First-principles data

Formula  Space group  Functional  Remark  ΔH_mix relative to WInO₄ (P-3m1) and WAlO₄ (P-3m1) [meV atom⁻¹]
W2AlInO8  P-3m1  PET-OMat-S (machine-learned potential)  doubtful: the cell and its end members may not have kept one structure  199.4